amorphous Ga2O3, O atom (neighbours Ga at 1.95 Å (which has 4 O), Ga at 1.95 Å (3 O), Ga at 1.96 Å (5 O); 2.04 Å from the defect) at an O vacancy holding one H (charge -1; as H on metal; the missing O was bonded to 3 Ga; nearest metals Ga at 1.7 Å, Ga at 1.8 Å, Ga at 2.5 Å, Ga at 3.0 Å and Ga at 3.7 Å)
functional: HSE06 ΔSCF on r2SCAN geometries
remark: not checked against measurements; a learned potential made the glass; metals trap two of the electrons, and in HSE06 such forms are almost never as stable as charge +1; without the cell's charged background, about 0.2 eV higher per unit of positive charge
E$_{B}$(O 1s) − ⟨E$_{B}$(O 1s, defect-free film)⟩: -0.39 eV

coincidence interface of Si-terminated CoSi2(111) with Ti(0001), matched at 7:12 surface cells, rotated by 10.9°, Ti strained by -2.2% and -2.2%
functional: r2SCAN+rVV10
remark: the same calculation in r2SCAN missed its lab check; an idealized interface; the partner has distorted; the interface was relaxed in a higher electronic state; its electronic or magnetic state is unsure
work of adhesion, W$_{ad}$: 4.55 J/m2

InGaZnO$_{4}$ (amorphous, low density, 5.24 g/cm³), O atom (neighbours Ga at 1.87 Å (which has 4 O), Ga at 1.88 Å (4 O), In at 2.20 Å (5 O)), defect-free, quenched sample 8
functional: r²SCAN
remark: not checked against measurements; a learned potential made the glass
ΔE$_{B}$(O 1s, initial state) with respect to the pristine-film O average: 0.48 eV

reaction Rh(hfac)(CO)2(g) + 9/2 HCHO(g) → Rh(s) + 3/2 C2H2(g) + 17/2 CO(g) + 1/2 H2(g) + 6 HF(g), hfac: hexafluoroacetylacetonate
functional: rev-vdW-DF2
remark: this method missed its lab check, putting depositions too far uphill
electronic energy change of the reaction, ΔE: 5.54 eV
Gibbs free energy of reaction at 200 °C and 1 bar partial pressure of each gas: -3.06 eV
Gibbs free energy of reaction at 300 °C and 1 bar partial pressure of each gas: -4.70 eV
Gibbs free energy of reaction at 400 °C and 1 bar partial pressure of each gas: -6.34 eV

an isolated pair of neutral O and Hf atoms, lowest electronic state found, head-on collision, by centre-of-mass energy
functional: scalar-relativistic LDA
remark: not checked against measurements; lacks spin-orbit coupling, which matters here
r$_{min}$ at 1 eV: 1.268 Å
r$_{min}$ at 3 eV: 1.243 Å
r$_{min}$ at 10 eV: 1.172 Å
r$_{min}$ at 30 eV: 1.047 Å
r$_{min}$ at 100 eV: 0.855 Å

Al$_{2}$O$_{3}$ on In$_{3}$GaZn$_{2}$O$_{8}$ (both amorphous), Zn atom (bonded to 4 O at 1.90 to 2.29 Å; 2.2 Å from the defect's centre; 3.3 Å into the amorphous In3GaZn2O8 from the interface) at an O vacancy (charge +2; 2.8 Å into the amorphous In3GaZn2O8 from the interface) in a stack
functional: PBEsol ΔSCF on HSE06 geometries
remark: atoms' shifts narrowly missed their lab check; one small model of the interface; includes a wider rearrangement of the stack; atoms move off their sites
Zn 2p binding energy shift with respect to the same atom without the defect: 0.91 eV
initial-state Zn 2p binding energy shift relative to the same atom in the defect-free structure: 0.96 eV
final-state (screening) contribution to the Zn 2p binding energy shift relative to the same atom in the defect-free structure: -0.05 eV

A-lanthanum sesquioxide, interstitial Ni atom ($\mathrm{Ni_{i}}$), in the lowest form on its migration path
functional: r²SCAN
remark: not checked against measurements
P$_{min}$ (q = 0), lowest principal value of the elastic dipole tensor P$_{ij}$ (P > 0 for expansion): 11.5 eV
intermediate eigenvalue of the elastic dipole tensor in charge state 0 (positive for lattice expansion): 14.9 eV
P$_{1}$ in the 0 charge state (elastic dipole principal values ordered P$_{1}$ ≥ P$_{2}$ ≥ P$_{3}$, positive for dilatation of the crystal): 20.0 eV

Σ59 (3 3 10)[1-10] symmetric tilt grain boundary in bcc Mo
functional: r²SCAN
r$_{void}$,max (void center to nearest nucleus): 2.23 Å

gaseous Ga2(C7H13N2)2(Me)4 (C7H13N2 has SMILES CC(C)[N-]C1=NCCC1), from the crystal with space group P21/c, 2 formula units per primitive cell, hypothetical packing copied from the Al analogue
functional: rev-vdW-DF2
net dipole moment: 0.00 D
mean Ga-N bond length: 2.018 Å
mean Ga-C bond length: 1.989 Å

gaseous AsH(NHMe)2, name: bis(methylamino)arsine
functional: B2GP-PLYP-D3(BJ)//ωB97X-D3(BJ)
remark: not checked against measurements
vertical ionization energy: 8.47 eV
adiabatic IP: 7.87 eV

polar Pca2₁ ZrO$_{2}$ with cation-site fractions of 12.5% Sc and 12.5% Ta, stress-free, one quasi-random Zr24Sc4Ta4O64 cell, single domain, axis 1 the long one and 3 along the polarization as counted from fluorite
functional: r²SCAN
remark: not checked against measurements
piezoelectric stress coefficient e$_{33}$: -1.55 C m⁻²
piezoelectric stress coefficient e$_{31}$: -2.45 C m⁻²
piezoelectric stress coefficient e$_{32}$: -1.97 C m⁻²
piezoelectric stress coefficient e$_{15}$: -0.41 C m⁻²
piezoelectric stress coefficient e$_{24}$: 0.69 C m⁻²

NO/PtSi(011), Si-terminated, axes b < a < c
functional: r2SCAN+rVV10//rev-vdW-DF2
remark: the same calculation in rev-vdW-DF2 missed its lab check
adsorption energy ΔE$_{ads}$ (exothermic negative): -1.50 eV
formation energy w.r.t. NH$_{3}$(g) + H$_{2}$O(g) + H$_{2}$(g): 2.96 eV

amorphous Ga-Zn oxide (Ga:Zn = 5:1), O atom (bonded to 2 Ga and 1 Zn; to 3 Ga and 1 Zn without the defect; 3.19 Å from the defect) at an O vacancy (charge 0; the missing O was bonded to 2 Ga and 2 Zn; nearest metals Zn at 1.6 Å, Ga at 1.6 Å, Zn at 2.2 Å, Ga at 2.3 Å and Ga at 3.2 Å)
functional: r²SCAN
remark: such values missed their lab check; a learned potential made the glass
¹⁷O C_Q: 5.20 MHz
quadrupole asymmetry parameter η: 0.48

the aqueous equilibrium [Rh(OH)(H2O)5]²⁺ ⇌ [Rh(OH)2(H2O)4]⁺ + H⁺
functional: PBE0-D3(BJ)/SMD//B3LYP-D4 with 12 explicit outer waters
remark: the same calculation in ωB97M-V/SMD missed its lab check; the method's mean absolute error on like measurements is 2.2 log units
negative base-10 logarithm of the acid dissociation constant at 25 °C: 3.4

W/S/W sandwich with bcc (110) leads and an S coverage of 3.5 atoms/nm², listed from the bottom up, close-packed rows parallel
functional: PBEsol with spin–orbit coupling + Landauer transport
remark: the same calculation in r2SCAN missed its lab check on sharp joins of pure metals; an idealized interface
specific resistance (resistance × area): 0.707 fΩ m²
⟨R⟩, average electron reflection probability: 34.5 %
area-normalized Landauer conductance: 0.4888 ×10¹⁵ S/m²

cubic cobalt monoaluminide (CoAl) (space group Pm$\bar{3}$m, cubic), interstitial Cl atom ($\mathrm{Cl_{i}}$), under 1 bar each of HCl and H2, if no compound forms
functional: RPBE on rescaled r2SCAN geometries
remark: not checked against measurements; run without spin, though r2SCAN would give the crystal moments; the small cell strains the interstitial, raising its energy
base-10 logarithm of the solid solubility of chlorine at 100 °C in atoms per matrix atom: -112.3
base-10 logarithm of the solid solubility of chlorine at 400 °C in atoms per matrix atom: -64.4
base-10 logarithm of the solid solubility of chlorine at 800 °C in atoms per matrix atom: -42.1

gas-phase reaction Ir(CO)3(NO) → Ir(CO)2(NO) + CO
functional: a collision-limit estimate on ωB97M(2)//PBE0-D3(BJ)
remark: not checked against measurements
log₁₀ of the upper-bound high-pressure-limit rate coefficient in s⁻¹ at 200 °C: 3.8
log₁₀ of the upper-bound high-pressure-limit rate coefficient in s⁻¹ at 300 °C: 6.4
log₁₀ of the upper-bound high-pressure-limit rate coefficient in s⁻¹ at 400 °C: 8.1

SiO2 on Si(111), Si atom (bonded to 3 O at 1.62 to 1.63 Å and 1 Si at 2.38 Å; 1.3 Å from the defect's centre; 6.0 Å into the amorphous SiO2 from the interface) at an O vacancy (charge 0; 5.1 Å into the amorphous SiO2 from the interface) in a stack
functional: HSE06 ΔSCF
remark: atoms' shifts narrowly missed their lab check; one small model of the interface; the frozen core made Si's shifts 12% too large in test molecules; includes this model's interface dipole
Si 2p binding energy shift with respect to the average in the interior of defect-free silicon: 3.11 eV

AlMe3 adsorbed on bare bixbyite In2O3(111), coverage 0.56 per nm², intact
functional: rev-vdW-DF2//r2SCAN+rVV10
remark: not checked against measurements; at best metastable, as a reacted form is lower in r2SCAN+rVV10
E(adsorbate/surface) − E(surface) − ½E(Al2Me6): -1.59 eV

antipolar orthorhombic (Pbca) Hf$_{0.5}$Zr$_{0.5}$O$_{2}$ doped with 6.25 cat.% Si, stress-free, one quasi-random Hf15Zr15Si2O64 cell
functional: GGA-PBEsol
remark: not checked against measurements
relative energy with respect to the ferroelectric Pca2_1 phase: 14.7 meV per formula unit

gas-phase reaction BMe2(tBu) → BHMe2 + Me2C=CH2
functional: r2SCAN-D4//PBE0-D3(BJ)
remark: not checked against measurements
ΔH$_{rxn}$ at 298 K: 108.9 kJ mol⁻¹

gas-phase dissociation HfCl(OMe)⁺ → Hf(OMe)⁺ + Cl
functional: ωB97M-V//ωB97X-D3(BJ)
remark: not checked against measurements
reaction energy for dissociation at 0 K: 4.38 eV

isolated Ru adatom on Cu(111) whose top layer contains Ta at a fraction of 1/4
functional: RPBE
remark: the same calculation in r2SCAN+rVV10 missed its lab check on metal adatoms; the adatom is metastable, as it's lower once it enters or rearranges the surface; the added element's arrangement is assumed
E$_{b}$ of the adatom relative to the free atom (negative = bound): -4.955 eV

a-InGaZnO (In:Ga:Zn = 2:1:1), In atom (bonded to 5 O; 2.21 Å from the defect) at an O vacancy (charge +2; the missing O was bonded to 2 In and 1 Zn; nearest metals In at 2.2 Å, Zn at 2.4 Å, In at 2.4 Å, In at 3.1 Å and Zn at 3.2 Å)
functional: r²SCAN
remark: such values missed their lab check, which had only other elements; a learned potential made the glass
¹¹⁵In quadrupolar coupling constant C_Q: -307 MHz
quadrupole asymmetry parameter η: 0.55

amorphous In-Ga-Zn oxide (In:Ga:Zn = 1:2:1), O atom (bonded to 4 Zn at 1.85 to 2.00 Å), defect-free, quenched sample 4
functional: r2SCAN with semicore states
remark: such values missed their lab check; a learned potential made the glass
¹⁷O C_Q: -2.01 MHz

amorphous HfO2 with 6.7 OH per nm², reaction O-[C3H9Si]* + HfCp(NMe2)3 → O-Hf(C5H5)(NMe2)2* + [C3H9Si]NMe2 (HfCp(NMe2)3 = (cyclopentadienyl)tris(dimethylamido)hafnium) at a full inhibitor layer of (dimethylamino)trimethylsilane (bound by SiMe3(NMe2) + H* → SiC3H9* + C2H7N; 2.5 per nm²), 1.19 nm² cell
functional: optB88-vdW//r2SCAN+rVV10
remark: not checked against measurements; a higher saddle may lie on the way; from a constrained structure, not a true saddle; one patch of a glass that a learned potential made; the true top may be higher
apparent activation energy relative to the separated reactants: 1.52 eV
transition-state energy relative to the adsorbed state: 2.67 eV

N sitting interstitially at the (211) twin boundary in MoSi$_{2}$ (C11b structure), one solute atom per 0.85 nm²
functional: GGA-PBEsol
remark: not checked against measurements
energy of the solute at its most stable segregation site minus that at an interstitial site in bulk MoSi$_{2}$: -1.99 eV

single Ag adatom on clean GaN(10$\bar{1}$0)
functional: transition-state theory on PBEsol with r2SCAN+rVV10's prefactor
remark: the same calculation in r2SCAN+rVV10 missed its lab check on barriers; the prefactor is assumed, and may be tenfold off
Γ$_{hop}$ per path in the second easiest direction at 25 °C: 92 s⁻¹
Γ$_{hop}$ per path in the second easiest direction at 100 °C: 11000 s⁻¹
Γ$_{hop}$ per path in the second easiest direction at 250 °C: 2.7e+06 s⁻¹
Γ$_{hop}$ per path in the second easiest direction at 400 °C: 5.7e+07 s⁻¹

interstitial C near the interface of SiO2 on the polar faces of 4H-SiC, 1.0 Å into the amorphous SiO2 from interface 1, the Si face, (0001), of 4H-SiC against SiO2, bonded to 1 H + 1 O + 1 Si at charge +2, bonded to 1 O + 3 Si at charge -2
functional: HISS
remark: one site in one model; one charge is only metastable; includes a wider rearrangement of the stack; the defect moves or rebonds away from this site; the same calculation in HSE06 missed its lab check
thermodynamic transition level ε(0/-1) relative to the 4H-SiC valence band maximum: 4.64 eV

a proton bound to O at the head-to-tail 90° domain wall on (011) in polar orthorhombic (Pca21) HfO2, a twin that exchanges b and c, by the operation (a,c,b), charge +1, defect at (0.25, 0.75, 0.75) of the non-polar parent's cell, 3-fold O site, one defect per 74 Å² of wall, wall moving with oxygen staying in its cation tetrahedron
functional: PBEsol on r2SCAN+rVV10 geometries
remark: not checked against measurements
intrinsic domain-wall motion barrier (no defect) for the same wall area: 0.079 eV

substitutional Mo on the Ru site in amorphous Ru$_{50}$Zr$_{50}$, mean over sites
functional: RPBE on r2SCAN geometries
remark: the same calculation in r2SCAN missed its lab check; a learned potential made the glass; some hops differ from the host atom's; sites were chosen for an easy hop of the host's atom
vacancy-mechanism activation energy referenced to Ru self-diffusion, ΔE$_{m}$ − E$_{b}$ with E$_{b}$ positive for attraction: 0.25 eV

cubic tantalum(IV) carbide (TaC) (space group Fm$\bar{3}$m, cubic), Co diffusion via vacancies, on Ta's site, paired with a vacancy of Ta
functional: optB86b-vdW on r2SCAN geometries
remark: the same calculation in r2SCAN missed its lab check
extrinsic diffusion activation energy (fixed vacancy concentration): 4.10 eV